Crystal	Case	Functional	Remark	Zr 3d5/2 core-level binding energy (CLBE, from the surface's pre-adsorption vacuum level, aligned to one measured peak) [eV]
clean monoclinic ZrO2(-111) surface	surface Zr atom (bonded to 6 O, and to C of the adsorbate; 0.7 Å below the adsorbate-free surface's top heavy atom; one of 2 alike) beside the adsorbed product of the step ZnEt* → Zn* + Et* (earlier: ZnEt2 dissociates at its bond to Et), coverage 0.75 × 10¹⁴ cm⁻²	PBEsol ΔSCF on r2SCAN+rVV10 geometries	its lab check passed, but had no case like this; its calibration, in a metal, may not carry over; the product may have lower forms; less sure for a transition metal in a compound	186.04